Crystal & Space group & Method & Result \\
\hline
Tl$_3$KI$_4$ & Cmmm & HSE06 hybrid DFT & calculated energy band gap 3.0 eV \\
ZrSc5AlAs2 & Amm2 & r2SCAN+SOC & density of states within about 0.2 eV of the Fermi energy 1.047 states/eV per atom \\